Computed values

Calculations on an O atom (bonded to 1 In and 3 Zn; 2.99 Å from the defect) at an O vacancy holding two H (charge +2; as one H on metal and a hydroxyl; the missing O was bonded to 2 In and 2 Zn; nearest metals Zn at 1.8 Å, In at 2.4 Å, In at 2.4 Å, Zn at 2.8 Å and Zn at 3.6 Å) in In-Zn-O in the amorphous phase (In:Zn at. ratio 1:5) with HSE06 on r2SCAN geometries (remark: such values missed their lab check; a learned potential made the glass) yield a quadrupole coupling C_Q of ¹⁷O of 2.07 MHz.
Calculations on an O atom (bonded to 2 Ga and 1 Zn at 1.83 to 2.03 Å) in amorphous In-Ga-Zn oxide (In:Ga:Zn = 1:4:1) (defect-free, quenched sample 7) with HSE06 on r2SCAN geometries (remark: such values missed their lab check; a learned potential made the glass) yield a quadrupole coupling C_Q of ¹⁷O of 5.22 MHz.
Calculations on an O atom (bonded to 1 In and 2 Ga; 3.44 Å from the defect) at an O vacancy holding one H (charge +1; as H on metal; the missing O was bonded to 3 In; nearest metals In at 2.0 Å, In at 2.1 Å, In at 2.4 Å, Ga at 3.1 Å and Zn at 3.3 Å) in amorphous indium gallium zinc oxide with an atomic ratio of In:Ga:Zn = 2:3:1 with HSE06 on r2SCAN geometries (remark: such values missed their lab check; a learned potential made the glass) yield a quadrupole coupling C_Q of ¹⁷O of 4.40 MHz.
With HSE06 on r2SCAN geometries, we obtain for an O atom (bonded to 1 In and 2 Ga; 3.04 Å from the defect) (the higher in coupling of 2 such) at an O vacancy holding one H (charge -1; as H on metal; the missing O was bonded to 1 In and 2 Ga; nearest metals Ga at 1.4 Å, Ga at 1.6 Å, In at 2.4 Å, Ga at 2.8 Å and Ga at 3.4 Å) in amorphous In-Ga oxide (In:Ga = 1:5) (remark: such values missed their lab check; a learned potential made the glass; metals trap two of the electrons, and in HSE06 such forms are almost never as stable as charge +1) a quadrupole coupling C_Q of ¹⁷O of 6.14 MHz.
With LAK on r2SCAN geometries, we obtain for an O atom (bonded to 3 Zn; to 4 Zn without the defect; 3.50 Å from the defect) at an O vacancy (charge +2; the missing O was bonded to 1 Ga and 3 Zn; nearest metals Zn at 2.0 Å, Zn at 2.4 Å, Zn at 2.6 Å, Ga at 2.6 Å and Zn at 3.0 Å) in Ga-Zn-O in the amorphous phase (Ga:Zn at. ratio 1:5) (remark: such values missed their lab check; a learned potential made the glass) a quadrupole coupling C_Q of ¹⁷O of 4.37 MHz.
With r²SCAN, we obtain for an O atom (bonded to 1 In, 1 Ga and 1 Zn at 1.83 to 2.04 Å) in amorphous indium gallium zinc oxide with an atomic ratio of In:Ga:Zn = 3:2:1 (defect-free, melt-quenched sample 5) (remark: such values missed their lab check; a learned potential made the glass) a quadrupole coupling C_Q of ¹⁷O of 5.46 MHz and a field-gradient asymmetry η of 0.36.
With LAK on r2SCAN geometries, we obtain for an O atom (bonded to 3 In and 1 Zn; 2.61 Å from the defect) at an O vacancy holding one H (charge +1; as H on metal; the missing O was bonded to 3 In and 1 Zn; nearest metals In at 2.0 Å, In at 2.1 Å, Zn at 2.5 Å, In at 2.6 Å and Zn at 3.2 Å) in amorphous In-Ga-Zn oxide (In:Ga:Zn = 2:1:3) (remark: such values missed their lab check; a learned potential made the glass) a quadrupole coupling C_Q of ¹⁷O of -2.93 MHz.
With LAK on r2SCAN geometries, we obtain for an O atom (bonded to 3 In; to 3 In and 1 Zn without the defect; 3.47 Å from the defect) at an O vacancy holding two H (charge +2; as one H on metal and a hydroxyl; the missing O was bonded to 2 Ga and 1 Zn; nearest metals Ga at 1.7 Å, Zn at 2.1 Å, Ga at 2.9 Å, Ga at 3.1 Å and Zn at 3.3 Å) in amorphous indium gallium zinc oxide with an atomic ratio of In:Ga:Zn = 1:2:1 (remark: such values missed their lab check; a learned potential made the glass; includes a lasting rearrangement of the glass) a quadrupole coupling C_Q of ¹⁷O of 3.49 MHz.
Calculations on an O atom (bonded to 2 In and 1 Ga; 2.63 Å from the defect) at an O vacancy (charge +2; the missing O was bonded to 1 In and 2 Ga; nearest metals Ga at 1.8 Å, In at 2.1 Å, Ga at 2.6 Å, Ga at 3.2 Å and In at 3.3 Å) in In-Ga-O in the amorphous phase (In:Ga at. ratio 1:2) with r²SCAN (remark: such values missed their lab check; a learned potential made the glass; includes a lasting rearrangement of the glass) yield a quadrupole coupling C_Q of ¹⁷O of 4.51 MHz and a field-gradient asymmetry η of 0.39.
Calculations on an O atom (bonded to 1 Ga and 3 Zn; 3.43 Å from the defect) at interstitial H (charge -1; as H on metal; nearest metals Zn at 1.7 Å, Zn at 1.7 Å, Ga at 2.6 Å, Ga at 3.0 Å and Zn at 3.4 Å) in Ga-Zn-O in the amorphous phase (Ga:Zn at. ratio 1:1) with HSE06 on r2SCAN geometries (remark: such values missed their lab check; a learned potential made the glass; the structure isn't a minimum in HSE06; usually not the lowest form at this charge) yield a quadrupole coupling C_Q of ¹⁷O of 3.33 MHz.
With HSE06 on r2SCAN geometries, we obtain for an O atom (bonded to 4 In; to 3 In without the defect; 3.56 Å from the defect) at interstitial H (charge +1; as a hydroxyl; nearest metals In at 2.6 Å, In at 2.7 Å, In at 2.8 Å, In at 2.9 Å and In at 3.0 Å) in amorphous In-Zn oxide (In:Zn = 2:1) (remark: such values missed their lab check; a learned potential made the glass) a quadrupole coupling C_Q of ¹⁷O of 3.55 MHz.
With r²SCAN, we obtain for an O atom (bonded to 2 In and 2 Zn at 1.99 to 2.16 Å) (the lower in coupling of 2 such) in In-Zn-O in the amorphous phase (In:Zn at. ratio 1:2) (defect-free, melt-quenched sample 3) (remark: such values missed their lab check; a learned potential made the glass) a quadrupole coupling C_Q of ¹⁷O of 1.27 MHz and a field-gradient asymmetry η of 0.59.
Calculations on an O atom (bonded to 3 In at 2.02 to 2.12 Å) (the lower in coupling of 2 such) in amorphous In2O3 (defect-free, quenched sample 6) with r²SCAN (remark: such values missed their lab check; a learned potential made the glass) yield a quadrupole coupling C_Q of ¹⁷O of 5.28 MHz and a field-gradient asymmetry η of 0.47.
With r²SCAN, we obtain for an O atom (bonded to 3 Ga; to 3 Ga and 1 Zn without the defect; 2.77 Å from the defect) at an O vacancy with one H 3.9 Å away (charge +1; as H on metal; the missing O was bonded to 3 Ga; the metals nearest to the vacant site are Ga at 1.8 Å, Ga at 2.1 Å, Ga at 2.4 Å, Ga at 2.9 Å and Ga at 3.2 Å) in Ga-Zn-O in the amorphous phase (Ga:Zn at. ratio 5:1) (remark: such values missed their lab check; a learned potential made the glass) a quadrupole coupling C_Q of ¹⁷O of 4.16 MHz and a field-gradient asymmetry η of 0.14.
Calculations on an O atom (bonded to 2 Ga and 1 Zn; 3.09 Å from the defect) at an O vacancy holding two H (charge +2; as one H on metal and a hydroxyl; the missing O was bonded to 2 Ga and 1 Zn; nearest metals Ga at 1.7 Å, Zn at 2.0 Å, Ga at 2.5 Å, Zn at 2.9 Å and Ga at 3.1 Å) in Ga-Zn-O in the amorphous phase (Ga:Zn at. ratio 2:1) with LAK on r2SCAN geometries (remark: such values missed their lab check; a learned potential made the glass; includes a lasting rearrangement of the glass) yield a quadrupole coupling C_Q of ¹⁷O of 5.03 MHz.
With LAK on r2SCAN geometries, we obtain for an O atom (bonded to 2 In and 1 Ga; to 1 In, 1 Ga and 1 Zn without the defect; 3.27 Å from the defect) at interstitial H (charge -1; as a hydroxyl; nearest metals Ga at 2.3 Å, In at 2.6 Å, In at 2.8 Å, In at 2.8 Å and Ga at 3.0 Å) in amorphous indium gallium zinc oxide with an atomic ratio of In:Ga:Zn = 3:1:2 (remark: such values missed their lab check; a learned potential made the glass; it may ionize in a larger cell; metals trap two of the electrons, and in HSE06 such forms are almost never as stable as charge +1) a quadrupole coupling C_Q of ¹⁷O of 4.89 MHz.